DFT results

| compound | system | theory | remark | WF of the uncoated surface [eV] |
|---|---|---|---|---|
| adsorbate-free W2N(001) (tetragonal, β-Mo2N prototype) | ordered monolayer of the phosphonic acid C12H27O3P (R-PO(OH)2 → RPO3H* + ½ H2, R = dodecyl), 3.64 molecules/nm², 2 per cell | rev-vdW-DF2 | not checked against measurements | 4.23 |
| bare Al(111) | ordered monolayer of the alkyne C14H26 (R-C≡CH → RCC* + ½ H2, R = dodecyl), 4.15 molecules per nm², 2 per cell | rev-vdW-DF2 | not checked against measurements | 4.23 |
| unmodified palladium (111) | ordered monolayer of the carboxylic acid C7H6O2 (R-COOH → RCOO* + ½ H2, R = phenyl), 5.09 molecules/nm², 2 per cell | r²SCAN+rVV10 on rev-vdW-DF2 geometries | not checked against measurements; r2SCAN+rVV10's magnetism here may be an artefact | 5.35 |
| bare RuAl(110) | ordered monolayer of the carboxylic acid C12H22O2 (R-COOH → RCOO* + ½ H2, R = undec-10-enyl), 3.19 molecules per nm², 2 per cell | optB88-vdW on rev-vdW-DF2 geometries | not checked against measurements; r2SCAN+rVV10's magnetism here may be an artefact; noisy by about 0.05 eV | 4.92 |